{"compound": "wurtzite AlN", "space_group": "P63mc", "system": "B on Al's site next to Hf on Al's site, charge 0, spin 1/2, about C1 symmetry, nucleus: N with 4 Al at 1.89 to 1.92 Å, 3.54 Å from the atom with the most spin", "method": "DD-PBE0 on HSE06 geometries", "isotropic part of the nitrogen-14 hyperfine tensor [MHz]": 22.3, "¹⁴N dipolar HFCC A_dip (A∥ = A_iso + 2A_dip) [MHz]": 1.24, "¹⁴N NQCC [MHz]": 0.33, "integrated spin magnetization in the atom's Voronoi volume [electrons]": 0.050}
{"compound": "h-BN", "space_group": "P63/mmc", "system": "N on B's site, at the measured lattice, charge +1, spin 1/2, about D3h symmetry, nucleus: N with 3 B at 1.42 to 1.46 Å, 2.89 Å from the atom with the most spin, mean of 3 alike", "method": "HSE06", "isotropic part of the nitrogen-14 hyperfine tensor [MHz]": 1.03, "¹⁴N dipolar HFCC A_dip (A∥ = A_iso + 2A_dip) [MHz]": 1.36, "¹⁴N NQCC [MHz]": 0.16, "EFG asymmetry parameter η": 0.22, "integrated spin magnetization in the atom's Voronoi volume [electrons]": 0.025, "net s-electron spin within the atom's projector augmented-wave sphere [electrons]": 0.001}